Simulation summary

Within DFT-r2SCAN, ZrTeSe4 (P2/m) (remark: doubtful) is found to have a conduction-band effective mass of 0.21 m0.
MgZnGe2P4 (I-4) was studied in DFT-PBEsol, where its conduction-band effective mass equals 0.21 m0.
Within rVV10, a 2D form of magnesium vanadium iodide (Mg2VI6) (P-31m) (2 ML) (remark: doubtful) is found to have a conduction-band effective mass of 3.86 m0.
zirconium(IV) oxide (Pbcn) was studied in DFT-HSE06, where its conduction-band effective mass equals 1.36 m0.